Q: What does DFT-HSE06 give for GeSi2O6 (space group C2/c, monoclinic)?
A: The volume per atom is 14.9 A^3/atom.

Task: estimate the DFT-HSE06 result for SrV2O5 (space group Pmmn, orthorhombic).
Answer: calculated minimum direct energy gap 3.29 eV